Computed values

Crystal	Space group	System	Method	Electron affinity [eV]
elpasolite K2NaCrF6	-	(110) face, d_slab = 11.7 Å	HISS	1.61
pyrite-type FeTe2	Pa-3, no. 205	(001) face, d_slab = 9.3 Å	r2SCAN+rVV10	4.32
La3CuO6	-	(110)-oriented film, roughly 10 angstroms thick, using the ordered phase's crystallographic axes, outermost oxygen atoms replaced by selenium	OFR2	5.09
MgHg4STe4	I-4m2, no. 119	(100) face, d_slab = 4.5 Å	PBEsol	4.39